According to r2SCAN+rVV10, orthorhombic LaCe3Se4 (Cmmm, no. 65) has a volume of 27 Å^3/atom. At the r2SCAN+rVV10 level, triclinic Na4Ge2Se5 (P-1, no. 2) shows a volume of 25 Å^3/atom. According to r2SCAN meta-GGA, tetragonal LaCoRuSi2 (I-4m2, no. 119) has an unsigned quadrupole coupling constant (QCC) of Co of 21.9 MHz, a highest NQR transition frequency for Co of 4.69 MHz, an EFG V_zz (Ru) of 0.44 ×10²¹ V/m², an EFG asymmetry parameter η at the Ru site of 0.00, an unsigned quadrupole coupling constant (QCC) of Ru of 4.89 MHz and a highest NQR transition frequency for Ru of 1.47 MHz. At the r2SCAN+rVV10 level, monoclinic RbAg2As3Se6 (P2_1/c, no. 14) shows a Rb 4p electron count per atom (filled states) of 6.0, a mean energy of the filled rubidium 4p states measured from the valence band edge of -11.03 eV, an Ag 4d electron count per atom (filled states) of 9.8, a mean energy of the filled silver 4d states measured from the valence band edge of -3.48 eV, an As 4s electron count per atom (filled states) of 1.8 and a mean energy of the filled arsenic 4s states measured from the valence band edge of -10.80 eV.